Computed values

When F2InO4VZn (space group Pna21) is calculated with r²SCAN, the position of the strongest Raman peak above 50 cm⁻¹ is 858 cm-1, the Raman scattering efficiency of the strongest peak above 50 cm⁻¹ is 285.7 10⁻⁹ per cm and steradian, the total Raman scattering efficiency above 50 cm⁻¹ (excluding LO modes) is 866.9 10⁻⁹ per cm and steradian, the area fraction of the strongest peak in the Raman spectrum is 33 % and the highest zone-centre vibrational wavenumber excluding the longitudinal-optical (LO) shift is 883 cm-1.